Simulation summary

crystal, symmetry, system, theory, remark, formation energy E_f [eV]
LaRhGa, "P4/nmm, #129", "neutral Rh_{La}, 24-atom cell, from the pure elements", DFT-HSE06, doubtful: it includes the strain energy of another functional's geometry, 2.4
Sr3LaFe4O12, "Im-3m, #229", "neutral V_{Sr}, 40-atom cell, from the pure elements", mBEEF, doubtful: it includes the strain energy of another functional's geometry, 7.3
ordered ZnSe0.5Te0.5, "P3m1, #156", "neutral V_{Te} (site 3 of 4), 48-atom cell, from the pure elements", DFT-r2SCAN, -, 3.5
NiAu3, P4/mmm, "neutral Au vacancy (12-fold site), 32-atom cell, Au-rich", PET-MAD-S 1.6 (machine-learned potential), -, 0.6
Y3Al4Ge2, "P31m, #157", "neutral N_{i}, 27-atom cell, from the pure elements", PET-OMat-S (machine-learned potential), -, -2.0
Mg3Pd12Al, "P4/mmm, #123", "neutral Al_{Mg} (site 2 of 2), 32-atom cell, from the pure elements", r²SCAN+SOC, doubtful: it includes the strain energy of another functional's geometry, -0.6
Cs2LiCoC6N6, "Fm-3m, #225", "neutral V_{N}, 32-atom cell, from the pure elements", DFT-HSE06, doubtful: it includes the strain energy of another functional's geometry, 5.1
AcScO3, "R-3c, #167", "neutral V_{O}, 40-atom cell, from the pure elements", DFT-HSE06, doubtful: it includes the strain energy of another functional's geometry, 6.5
NaLiSiH6, "P312, #149", "neutral Na_{Si}, 72-atom cell, from the pure elements", DFT-HSE06, doubtful: it includes the strain energy of another functional's geometry, 7.8
In3AlAs2Sb2, "Amm2, #38", "neutral Sb_{Al}, 32-atom cell, from the pure elements", DFT-HSE06, doubtful: it includes the strain energy of another functional's geometry, 1.7
Sc6RuBi2, "P-62m, #189", "neutral H_{i}, 27-atom cell, from the pure elements", r²SCAN+SOC, doubtful: it includes the strain energy of another functional's geometry, -0.9
Hf6ZrC3N4, "C2/m, #12", "neutral V_{Hf} (next to 6 C), 42-atom cell, from the pure elements", r²SCAN+SOC, doubtful: it includes the strain energy of another functional's geometry, 8.2